Computed values

alpha-Al2O3, N–N defect pair (N_O–N_O), charge +2, spin 1, about C1 symmetry, nucleus: Al with 5 O at 1.84 to 1.97 Å and 1 N at 2.05 Å, 2.05 Å from the atom with the most spin | PBEsol on HSE06 geometries | e²qQ/h of ²⁷Al 4.16 MHz | local spin population from Voronoi analysis 0.036 electrons
wurtzite AlN (P63mc), vacancy–vacancy defect pair (V_N–V_Al), charge +1, spin 1/2, about C1 symmetry, nucleus: Al with 4 N at 1.87 to 1.90 Å, 1.87 Å from the atom with the most spin | PBEsol on HSE06 geometries | e²qQ/h of ²⁷Al 3.66 MHz | local spin population from Voronoi analysis 0.000 electrons